Simulation summary

Compound, Case, Functional, Remark, Permittivity between fields of ±1 MV/cm (normal to the film), Polarization induced by 1 MV/cm (normal to the film) [μC/cm²], Energy density stored at 1 MV/cm (normal to the film) [J/cm³]
anatase-type TiO₂, "(101) film biaxially strained by +2%, C2/m structure, indexed on the parent anatase cell, single domain, clamped at constant strain, 0 K", r²SCAN+rVV10 with PBEsol's Born charges and ε∞, this method missed its lab check, 46.4, 4.02, 2.01